First-principles data

According to ωB97X-D3(BJ), gaseous W(C2Me2)(CO)5⁻ (doublet, in loosely held pieces, anion of: (2-butyne)pentacarbonyltungsten) has a Hirshfeld charge on the W atom of 0.00 e and a Hirshfeld spin population on the W atom of 0.24.